Simulation summary

gas-phase ion-pair formation e⁻ + AlCl3(py) → AlCl2(py)⁺ + Cl⁻ + e⁻, py: pyridine by CCSD(T)//ωB97X-D3(BJ) (remark: not checked against measurements) -> thermochemical threshold energy at 0 K 7.33 eV
gas-phase dissociative ionization e⁻ + IrCp(vtms)(CO) → IrCp(CO) + SiMe3(vinyl)⁺ + 2 e⁻, vtms: vinyltrimethylsilane by ωB97M-V//ωB97X-D3(BJ) (remark: not checked against measurements; a ground state's spin is unsure) -> thermochemical threshold energy at 0 K 11.79 eV
the gas-phase dissociative ionization e⁻ + La(OAc)3 → La(OAc)2 + OAc⁺ (rearranged) + 2 e⁻ by B2GP-PLYP-D3(BJ)//ωB97X-D3(BJ) (remark: not checked against measurements) -> thermochemical threshold energy at 0 K 13.65 eV
gas-phase ion-pair formation e⁻ + MgH(NEt2) → Mg(NEt2)⁺ (rearranged) + H⁻ + e⁻ by CCSD(T)//ωB97X-D3(BJ) (remark: not checked against measurements) -> thermochemical threshold energy at 0 K 8.85 eV